Calculated properties

HSE06 ΔSCF on r²SCAN+rVV10 geometries predicts that a C atom (in a molecule with no bond to the surface; bonded to 4 C) of intact adsorbed dicobalt hexacarbonyl tert-butylacetylene on amorphous SiO2 with a surface Si-CH3 density of 4.1 nm⁻² (0.69 nm⁻² coverage) (remark: not checked against measurements; one small patch, and a learned potential made the glass) has a core-level C 1s binding-energy shift (relative to C bonded to 4 C in gaseous CCTBA) of -0.95 eV.